Calculated properties

Crystal & Symmetry & System & Theory & Remark & Substitution energy [eV] \\
\hline
MoSTe & Cm & Sc substituting for Mo (site 1 of 3), 1 in 9 & PET-OMat-S+D3(BJ) (machine-learned potential) & - & -1.03 \\
ordered Hf0.25Ti0.25Zr0.5O2 & I-42m & vanadium dopant on a Hf site, 1 in every 5 substituted & r2SCAN & doubtful & 5.06 \\
FePd & R-3m & Cr dopant on a Fe site, 1 in every 16 substituted & PBE & - & 0.89 \\
Ta2Si & I4/mcm & As substituting for Si, 1 in 8 & PET-OMat-S (machine-learned potential) & - & 1.00 \\
ordered W0.5Mo0.5STe & P3m1 & Ta dopant on a W site, 1 in every 4 substituted & LDA & doubtful: it includes the strain energy of another functional's geometry & -1.08 \\
ScAl2P3 & P-6m2 & Se dopant on a P site (next to 6 Al), 1 in every 12 substituted & PBEsol & doubtful: it includes the strain energy of another functional's geometry & -0.70 \\
TiSnS2Te2 & P3m1 & Bi dopant on a Sn site, 1 in every 4 substituted & optB88-vdW & doubtful: it includes the strain energy of another functional's geometry & 0.36 \\
ordered W0.5Mo0.5Ge0.5Si1.5 & P4mm & Sb dopant on a Ge site, 1 in every 4 substituted & PBEsol & - & 1.51 \\
K2SnGeSb2 & P3m1 & Bi substituting for Sn (site 1 of 2), 1 in 8 & LDA & doubtful: it includes the strain energy of another functional's geometry & 0.58 \\
ZnInAlS4 & R3m & Ga substituting for In, 1 in 4 & PBEsol+D3(BJ) & doubtful: it includes the strain energy of another functional's geometry & 0.20 \\
TaMoCN & P-6m2 & P substituting for N, 1 in 8 & r2SCAN & doubtful: it includes the strain energy of another functional's geometry & 1.61 \\
CeOs4P12 & Im-3 & Si substituting for P, 1 in 24 & LDA & - & 1.10 \\
SbNbS4 & P-6m2 & Sn substituting for Nb, 1 in 4 & PBE+D3(BJ) & - & 3.45 \\
Nb3Au & Pm-3n & Cu dopant on an Au site, 1 in every 8 substituted & PBE & - & 0.62 \\
In4AsP3 & P-43m & Si substituting for P, 1 in 12 & PET-OMAD-S (machine-learned potential) & - & 1.38 \\
Ga3BP3Sb & Pmm2 & Si dopant on a P site (site 3 of 3), 1 in every 12 substituted & LDA & - & 0.39 \\